Calculated properties

We ran r2SCAN meta-GGA on rhombohedral RbBaSrO6Br (R3m, No. 160) (remark: doubtful: two programs disagree under PBEsol) and found that its mean distance from the Br site to its 6 nearest neighbours is 1.805 Å.